Computed values

## HOCl + SiH₂(GeH₃)₂ → HCl + SiH₂(GeH₃)(OGeH₃) (in water), pure water as a continuum only, non-dissociated solutes at 1 mol/L
ωB97M-V/SMD//B3LYP-D4 results
remark: checked against only a few measurements
ΔG at 25 °C: -333.4 kJ/mol
electronic energy difference ΔEel (products minus reactants): -336.7 kJ/mol

## CH₃C(O)OOH + SiF₃(SnH₃) → CH₃COOH + SiF₃(OSnH₃) (in water), pure water as a continuum only, non-dissociated solutes at 1 mol/L
r2SCAN-D4/SMD//B3LYP-D4 results
remark: checked against only a few measurements
ΔG at 25 °C: -464.8 kJ/mol